## CH$_{3}$NCH* → CH$_{3}$N* + CH* on Mo(110)
RPBE//rev-vdW-DF2 results
remark: not checked against measurements
reaction energy at infinite separation of the adsorbed species: -1.05 eV